{"compound": "gas-phase dissociation SiMe(OEt) → Si(OEt) + CH3", "method": "ωB97M-V//ωB97X-D3(BJ)", "remark": "not checked against measurements", "bond dissociation energy at 0 K [eV]": 3.22}
{"compound": "gas-phase dissociation tmeda → (CH3)2NCHCH2N(CH3)2 + H", "system": "parent molecule: tetramethylethylenediamine", "method": "PBE0-D3(BJ)//ωB97X-D3(BJ)", "remark": "not checked against measurements", "bond dissociation energy at 0 K [eV]": 3.59}